the IrCl3 + O channel of gas-phase IrOCl3 dissociation was studied in B2GP-PLYP-D3(BJ)//ωB97X-D3(BJ) (remark: not checked against measurements), where its ΔE_diss(0 K) equals 4.25 eV.